Calculated properties

Task: estimate the r²SCAN+U result for Sr2CrTaO6 (Fm-3m).
Answer: net spin moment 0.00 μB/atom

Q: What does DFT-HSE06 give for Cd3SiO5 (P4/nmm)?
A: The theoretical direct gap E_g^dir is 2.52 eV.

Task: estimate the the study of a defect (r²SCAN, against HSE06's band edges) result for an interstitial sodium atom (Naᵢ) in AgCuHgSnTe₄ (I-4).
Answer: formation energy of the defect with the Fermi level at mid-gap, under growth conditions that favour it 0.52 eV and ΔE_f of the interstitial (E_F at mid-gap, μ of the pure element) -1.19 eV

Q: What does r²SCAN+U+rVV10 give for Mn₃Ga₂O₈ (C2/m)?
A: The B_0 is 178 GPa.